Formula & Space group & System & Method & Remark & Result \\
\hline
Ta & Im-3m & free-standing 0.48 nm thick (111) film, 5 atomic layers & RPBE on rescaled r2SCAN geometries & functionals differ widely on its moments & electronic density of states at the Fermi energy, N(E$_{F}$) 1.21 states/(eV atom) \\
AlNi & Pm$\bar{3}$m, cubic & unsupported (100) film with a thickness of 1.29 nm, made, 9 atomic layers, both faces Al-terminated, with 6.1 O atoms/nm² adsorbed in an ordered layer on the top face & r2SCAN & - & density of states at the Fermi energy per conductor atom 0.419 states/(eV atom) \\
WC & P$\bar{6}$m2, hexagonal & randomly distributed substitutional H on C sites, 2.9 per 100 lattice sites, or 6% of the C sites & r2SCAN on PBEsol geometries & - & electronic density of states at the Fermi energy, N(E$_{F}$) 0.23 states/(eV atom) \\
CoSi$_{2}$ & Fm$\bar{3}$m, cubic & unsupported (111) film with a thickness of 0.61 nm, made, 6 atomic layers, both faces Si-terminated and cut 0.77 Å above the next Co layer & PBEsol on rescaled r2SCAN geometries & - & electronic density of states at the Fermi energy, N(E$_{F}$) 0.538 states/(eV atom) \\